compound & space group & system & theory & result \\
\hline
orthorhombic PdAu₅In₂ & #55 & - & PET-MAD-S 1.6 (machine-learned potential) & arithmetic mean of the Voigt and Reuss shear moduli 14.98 GPa; aggregate Young's modulus Y (VRH) 42.93 GPa; ν (Hill average) 0.433 \\
orthorhombic NbPdAu₇ & #44 & - & PET-OMAD-S (machine-learned potential) & bulk modulus 171 GPa \\
Ni4Si & I4/m & (110) surface, 7.7 Å film & mBEEF & electronic density of states near the Fermi level (within about 0.2 eV) 1.171 states/eV per atom \\
cubic HfNi₂Ga & #225 & - & r²SCAN+rVV10 & electronic density of states near the Fermi level (within about 0.2 eV) 0.661 states/eV per atom; average Fermi velocity 3.728 10⁵ m/s \\